crystal & space group & system & theory & result \\
\hline
Ca$_{2}$InBi$_{5}$ & I4/mmm & - & AM05 & DOS within ~0.4 eV of E$_{F}$ 0.505 states/eV per atom \\
B2 CoAl & Pm$\bar{3}$m & substitutional manganese impurity at the aluminum site, substituted fraction x = 1/16 & r2SCAN & DOS within ~0.4 eV of E$_{F}$ 0.370 states/eV per atom; spin polarization near the Fermi level 48.18 %; total magnetic moment per cell 6.373 Bohr magnetons; maximum site-projected spin moment 3.462 Bohr magnetons \\
Ge$_{2}$Si$_{5}$C & P3m1 & - & GFN1-xTB (tight binding) & DOS within ~0.4 eV of E$_{F}$ 0.169 states/eV per atom \\
SrPd$_{4}$In$_{6}$ & I$\bar{4}$2m & - & optB88-vdW & DOS within ~0.4 eV of E$_{F}$ 0.450 states/eV per atom \\
Ni2ZrGe2 & I4/mmm & Al substituting for Ge, 1 in 10 & r2SCAN & DOS within ~0.4 eV of E$_{F}$ 0.651 states/eV per atom \\
MoCr$_{7}$ & R$\bar{3}$m & substitutional iron impurity at the chromium site (site 3 of 3), substituted fraction x = 1/28 & PBEsol & DOS within ~0.4 eV of E$_{F}$ 0.857 states/eV per atom; spin polarization near the Fermi level 4.10 %; total magnetic moment per cell 2.034 Bohr magnetons; maximum site-projected spin moment 1.671 Bohr magnetons \\
MgPt$_{5}$P & P4/mmm & substitutional selenium impurity at the phosphorus site, substituted fraction x = 1/4 & r²SCAN+SOC & DOS within ~0.4 eV of E$_{F}$ 0.378 states/eV per atom \\
NaSi$_{5}$Ge & Cmc2$_{1}$ & - & r2SCAN & DOS within ~0.4 eV of E$_{F}$ 0.236 states/eV per atom; highest Gamma-point phonon wavenumber of the calculated cell 455.1 cm⁻¹; NaSi$_{6}$–NaGe$_{6}$ mixing energy (Cmcm endmembers as reference) 7.617 meV per atom \\
CaLaInSn & F$\bar{4}$3m & neutral tin interstitial, 32-site supercell & vdW-DF3-opt1 & DOS within ~0.4 eV of E$_{F}$ 0.659 states/eV per atom \\
Ag2GaSnSe4 & I-4 & - & TM & DOS within ~0.4 eV of E$_{F}$ 0.310 states/eV per atom \\
1T-PdTe$_{2}$ & - & substitutional phosphorus impurity at the tellurium site, substituted fraction x = 1/18 & r²SCAN+rVV10 & DOS within ~0.4 eV of E$_{F}$ 0.420 states/eV per atom \\
Sc$_{5}$Cu$_{2}$ & C2/c & neutral helium interstitial, 28-site supercell & HSE06 & DOS within ~0.4 eV of E$_{F}$ 0.589 states/eV per atom \\
Nb$_{10}$Mo & C2/m & neutral vacant niobium site (site 4 of 5), 33-site supercell & r2SCAN & DOS within ~0.4 eV of E$_{F}$ 1.226 states/eV per atom \\
Cu$_{2}$SiTe$_{4}$ & I$\bar{4}$2m & substitutional iodine impurity at the tellurium site, 12.5% I-doped & r2SCAN & DOS within ~0.4 eV of E$_{F}$ 0.582 states/eV per atom \\
Co$_{5}$Ni$_{4}$Cu$_{3}$ & Cm & - & PBEsol & DOS within ~0.4 eV of E$_{F}$ 1.046 states/eV per atom; spin polarization near the Fermi level -63.31 %; maximum site-projected spin moment 1.682 Bohr magnetons \\
W3SnS4Se4 & Pm & neutral Sn-on-W antisite (next to 1 S and 5 Se), 24-atom cell & HSE06 & DOS within ~0.4 eV of E$_{F}$ 0.284 states/eV per atom \\